HfO2 at Δμ(O) = −3.9 eV with an atom missing from a fourfold-coordinated site adjacent to tin was studied in r2SCAN (Freysoldt), where its first-electron thermal trap depth below the CBM equals 2.25 eV, its vertical trap depth of the first electron equals 3.83 eV and its defect correlation energy U equals -0.518 eV.